orthorhombic Pca2₁ HfO₂ (single-domain (101) epitaxial film at -3% in-plane biaxial strain, 1 ∥ long axis, 3 ∥ polarization defined relative to the fluorite phase) was studied in r2SCAN+rVV10 (remark: not checked against measurements), where its elastic constant C44 equals 107 GPa, its elastic constant C55 equals 110 GPa and its elastic constant C66 equals 159 GPa.